DFT results

HSE06 hybrid DFT run on ZnNi8 (I4/mmm, tetragonal), [110] axis strained uniaxially by -2% finished: electronic density of states near the Fermi level (within about 0.2 eV) = 0.236 states/eV per atom, spin polarization near E_F = -9.90 %, maximum local spin moment = 0.803 Bohr magnetons
PET-MAD-S 1.6+D3(BJ) (machine-learned potential) run on AuRbF6 (R-3, rhombohedral) finished: heat of formation = -1.72 eV/atom
HISS run on Sr2YScAu4Zn4 (C2/m) finished: computed band gap = 0.00 eV
r2SCAN meta-GGA run on TiTaCu5Pt (Pmm2), -2.4% biaxial strain in the (001) plane finished: computed band gap = 0.00 eV
HSE06 hybrid DFT run on wurtzite-stannite Cu2MgSiSe4, +1% strain along the [010] axis, no transverse cell relaxation finished: computed minimum vertical band gap = 2.112 eV
HSE06 hybrid DFT run on TiRu3 (Pm-3m) finished: computed band gap = 0.00 eV
DFT (PBEsol) run on Pt7Zr4Ge6 (Im-3m, cubic), at 2.5 gigapascals finished: electronic density of states near the Fermi level (within about 0.4 eV) = 0.724 states/eV per atom
r2SCAN meta-GGA run on Ni2Co2RuSi10 (R3m, rhombohedral), at 6 gigapascals finished: relative volume change = -2.971 %
r2SCAN meta-GGA run on Ag5HCl4 (I4/mmm, tetragonal) finished: mean atomic volume = 19.5 Å^3/atom
HSE06 hybrid DFT run on ordered Hf0.5Ti0.5O2 (P4/nmm, tetragonal) finished: computed band gap = 2.81 eV [expt.: Hf0.5Ti0.5O2 (orthorhombic, Pbcn): optical gap = 3.42 eV (nanostructure, nanocrystalline sputtered film, allowed indirect transition, optical transmission)]
MACE-MPA-0 (machine-learned potential) run on MnPt14Sn (P4/mmm) finished: lowest optical-branch frequency at the BZ center (negative for an imaginary mode) = 57.99 cm⁻¹
r2SCAN-L run on W2AlPt (Pmmm) finished: mean atomic volume = 15.4 Å^3/atom
DFT (PBEsol) run on Sn2MoNb5 (P-4m2, tetragonal) finished: mean atomic volume = 17.8 Å^3/atom
r2SCAN meta-GGA run on InPdF6 (P-1, triclinic), +2.4% strain along the [100] axis, no transverse cell relaxation finished: energy difference ΔE with respect to the unstrained lattice = 0.118 meV atom⁻¹, longitudinal stress in uniaxial tension (+) or compression (−) = 1.000 GPa
PET-OMat-S (machine-learned potential) run on perovskite ZnKF3 (Pm-3m, cubic), (110)-plane biaxial strain: +1.2% finished: energy difference ΔE with respect to the unstrained lattice = 1.480 meV atom⁻¹, mean in-plane stress σ_∥ (positive = tensile) = 1.379 GPa
MACE-MPA-0 (machine-learned potential) run on RuMoNb6 (Pmmm, orthorhombic) (remark: without LO-TO splitting) finished: highest phonon wavenumber at q = 0 (without LO–TO splitting) = 238 cm⁻¹
HSE06+D3(BJ) run on Sn4VS6Se4 (P3m1, trigonal) finished: mean atomic volume = 21.9 Å^3/atom
rMS-RPBEl run on Pb2LiNaS3 (Cm, monoclinic) (remark: doubtful: it includes the strain energy of another functional's geometry) finished: heat of formation = -0.72 eV/atom
HSE06 hybrid DFT run on cubic Ba2BiTaO6 (Fm-3m) finished: mean atomic volume = 15.9 Å^3/atom
PET-MAD-S 1.6+D3(BJ) (machine-learned potential) run on Hf3S5Te (P31m, trigonal) finished: lowest optical-branch frequency at the BZ center (negative for an imaginary mode) = 62.14 cm⁻¹
r2SCAN meta-GGA run on Pt6MoCr (P-6m2, hexagonal) (remark: doubtful: two programs disagree under PBEsol) finished: magnetic moment per atom = 0.41 μB per atom
r2SCAN meta-GGA run on Pb2Ge3HgTe6 (C2/m) finished: electronic density of states near the Fermi level (within about 0.4 eV) = 0.288 states/eV per atom
optB88-vdW run on PdO2F5 (P1, triclinic), at 1.5 gigapascals finished: electronic density of states near the Fermi level (within about 0.2 eV) = 0.684 states/eV per atom
r2SCAN meta-GGA run on PbPtTi (F-43m, cubic) finished: mean atomic volume = 20.8 Å^3/atom
r2SCAN meta-GGA run on Al4RhCoIr (Amm2, orthorhombic), (001)-plane biaxial strain: +1% finished: maximum distance from Al to its first-shell neighbors = 3.102 angstrom, strain component in the direction normal to (001) = -0.590 %
HSE06 hybrid DFT run on SrCaTi4O10 (P1), -1% biaxial strain in the (100) plane finished: computed band gap = 4.62 eV
MEAM (force field) run on AlCo6 (R-3, rhombohedral), at 3 gigapascals finished: mean atomic volume = 11.4 Å^3/atom
HSE12s+SOC run on Al3Sb2Se (Immm, orthorhombic), same cell size and shape as Sc3Sb2Se finished: electronic density of states near the Fermi level (within about 0.2 eV) = 0.222 states/eV per atom
PET-MAD-S 1.6 (machine-learned potential) run on NbTa2Se4 (Pm, monoclinic) finished: lowest optical-branch frequency at the BZ center (negative for an imaginary mode) = 59.94 cm⁻¹
DFT (PBEsol) run on WSrF6 (Fm-3m, cubic) (remark: without LO-TO splitting) finished: highest phonon wavenumber at q = 0 (without LO–TO splitting) = 642 cm⁻¹
mBJ run on Cd3MgSe2Te2 (Cmm2, orthorhombic) finished: computed minimum vertical band gap = 1.964 eV
DFT (PBEsol) run on V2Fe2O7 (C2/c, monoclinic) finished: mean atomic volume = 13.2 Å^3/atom